DFT results

cubic FeCo(110)/orthorhombic CaH<sub>2</sub>(011) by r2SCAN+rVV10 with HSE06 band edges (remark: this method failed a lab check: a barrier's change between two metals on one substrate) → n-SBH 1.08 eV, p-SBH 3.05 eV